We ran DFT (r2SCAN) on Y3LuGaB3 (space group Cm) and found that its mean distance from B to its 2 nearest neighbours is 1.958 Å.